Computed values

Within r2SCAN+rVV10, interstitial Au in galena (PbS) in Fm-3m is found to have a Bader charge of the Au atom in charge state +1 of -0.03 e.
Within DFT-r2SCAN, gold incorporated on the dysprosium sublattice in cubic Dy2O3 in Ia-3, #206 (Wyckoff position 24d, coordinated by 6 O at an average distance of 2.28 Å) (remark: this charge state isn't settled) is found to have a Bader charge of the Au atom in charge state +3 of 1.11 e.